Calculated properties

4H-SiC, Al interstitial, 4H polytype, charge +1, no free-carrier scattering, averaged over directions / r2SCAN + T-matrix and Boltzmann transport (remark: this method missed its lab check on dopants that give free carriers; the defect's scattering is probably a little low) / threshold defect concentration (lowering the lattice thermal conductivity at 300 K by 10%) 5.1e+18 cm⁻³ / threshold defect concentration (lowering the lattice thermal conductivity at 300 K by 50%) 8.8e+19 cm⁻³
ZnInGaO4 (R3m, rhombohedral), Mg interstitial, ordered model, charge +2, no free-carrier scattering, averaged over directions / PBEsol (partly with r2SCAN force constants) + T-matrix and Boltzmann transport (remark: the same calculation in r2SCAN missed its lab check on dopants that give free carriers; the defect's scattering is probably a little low; the real, disordered material conducts heat much less well) / threshold defect concentration (lowering the lattice thermal conductivity at 300 K by 10%) 3e+19 cm⁻³ / threshold defect concentration (lowering the lattice thermal conductivity at 300 K by 50%) 7.1e+20 cm⁻³
bixbyite In2O3, substitutional As on the O site, charge +3, As relaxed off the site, like an interstitial beside a vacancy, no free-carrier scattering / r2SCAN + T-matrix and Boltzmann transport (remark: this method missed its lab check on dopants that give free carriers; the defect's scattering is probably a little low) / threshold defect concentration (lowering the lattice thermal conductivity at 300 K by 10%) 8.2e+18 cm⁻³ / threshold defect concentration (lowering the lattice thermal conductivity at 300 K by 50%) 1.5e+20 cm⁻³
zinc-blende GeSi (F-43m, cubic), substitutional Cr on the Ge site, ordered model, charge -1, 3 unpaired electrons, no free-carrier scattering / PBEsol (partly with r2SCAN force constants) + T-matrix and Boltzmann transport (remark: the same calculation in r2SCAN missed its lab check on dopants that give free carriers; leaves out scattering by the defect's spin or reorientation; rough, as its electronic state depends on the k-points; the real, disordered material conducts heat much less well) / threshold defect concentration (lowering the lattice thermal conductivity at 300 K by 10%) 6.5e+17 cm⁻³ / threshold defect concentration (lowering the lattice thermal conductivity at 300 K by 50%) 1.5e+19 cm⁻³
monoclinic HfO2 (P21/c, monoclinic), substitutional Mg on the Hf site, charge +1, 1 unpaired electron, no free-carrier scattering, averaged over directions / r2SCAN + T-matrix and Boltzmann transport (remark: this method missed its lab check on dopants that give free carriers; the defect's scattering is probably a little low; leaves out scattering by the defect's spin or reorientation; the host's anharmonic force constants fit less well than usual; rough, as a distortion around the defect is nearly unstable) / threshold defect concentration (lowering the lattice thermal conductivity at 300 K by 10%) 1.6e+19 cm⁻³ / threshold defect concentration (lowering the lattice thermal conductivity at 300 K by 50%) 2.5e+20 cm⁻³
alpha-Al2O3 (R-3c, rhombohedral), Fe interstitial, charge +3, 1 unpaired electron, no free-carrier scattering, averaged over directions / PBEsol (partly with r2SCAN force constants) + T-matrix and Boltzmann transport (remark: the same calculation in r2SCAN missed its lab check on dopants that give free carriers; the defect's scattering is probably a little low; leaves out scattering by the defect's spin or reorientation; sensitive to a small gap between the defect's levels) / threshold defect concentration (lowering the lattice thermal conductivity at 300 K by 10%) 2.4e+19 cm⁻³ / threshold defect concentration (lowering the lattice thermal conductivity at 300 K by 50%) 3.6e+20 cm⁻³
diamond-cubic Ge (Fd-3m), I on Ge's site, charge +1, no free-carrier scattering / PBEsol (partly with r2SCAN force constants) + T-matrix and Boltzmann transport (remark: the same calculation in r2SCAN missed its lab check on dopants that give free carriers; rough, as its electronic state depends on the k-points; the host's gap nearly or wholly closes in this functional; the force constants are rough) / threshold defect concentration (lowering the lattice thermal conductivity at 300 K by 10%) 3.8e+18 cm⁻³ / threshold defect concentration (lowering the lattice thermal conductivity at 300 K by 50%) 7.5e+19 cm⁻³
ZnTe (F-43m, cubic), substitutional C on the Zn site, neutral / PBEsol (partly with r2SCAN force constants) + T-matrix and Boltzmann transport (remark: the same calculation in r2SCAN missed its lab check; from a small supercell, whose images affect the defect strongly) / threshold defect concentration (lowering the lattice thermal conductivity at 300 K by 10%) 7.7e+18 cm⁻³ / threshold defect concentration (lowering the lattice thermal conductivity at 300 K by 50%) 1e+20 cm⁻³